DFT results

HSE06 on r2SCAN geometries run on InGaZnO4 (amorphous, low density, 4.75 g/cm³), In atom (with a share of the trapped electrons; neighbours O at 2.12, 2.14 and 2.19 Å; nearest metal Zn at 2.57 Å; 3.12 Å from the defect) at interstitial H (charge -1; as a hydroxyl; nearest metals Zn at 2.6 Å, In at 2.7 Å, Ga at 2.7 Å, Zn at 2.8 Å and Ga at 2.9 Å) (remark: such values missed their lab check, which had only other elements; a learned potential made the glass; metals trap two of the electrons, and in HSE06 such forms are almost never as stable as charge +1; includes a lasting rearrangement of the glass) finished: quadrupole coupling C_Q of ¹¹⁵In = -426 MHz, field-gradient asymmetry η = 0.62